DFT results

crystal, space group, functional, volume [Å^3/atom]
KB₂BiO₆, No. 148, r2SCAN meta-GGA, 13.5
Al₂Ga₂P₃As, No. 156, GFN1-xTB (tight binding), 22.1